Computed values

| formula | case | theory | remark | energy of molecular adsorption, with negative values meaning bound [eV] |
|---|---|---|---|---|
| methylated amorphous SiO2 with 2.8 Si-CH3/nm² and 1.4 OH/nm² (model of SiOCH) | (tert-butyl)(dimethylamino)dimethylsilane adsorbed, 1.45 nm² cell | HSE06-D3(BJ)//r2SCAN+rVV10 | not checked against measurements; one patch of a glass that a learned potential made; the slab may have a lower form | -0.92 |